With OFR2, we obtain for a neutral Hf-on-Bi antisite in Hf3Zr3ZnBi2 [P31m] (27-atom cell) a density of electronic states g(E) within roughly 0.4 eV on either side of the Fermi level of 0.734 states/eV per atom.
With DFT (LDA), we obtain for a neutral Te vacancy in HfSnS2Te2 [P-3m1] (24-atom cell) a density of electronic states g(E) within roughly 0.4 eV on either side of the Fermi level of 0.378 states/eV per atom.
With r2SCAN+D3(BJ), we obtain for a sheet of NdBr3 [Cmcm] (1 layer) (remark: doubtful) an average electron effective mass of 3.59 m₀.
Calculations on Y3Sc2InN6(100) surface [C2/m, no. 12] (t_film = 15.0 Å) with HSE12 yield a calculated E_g^dir of 1.538 eV.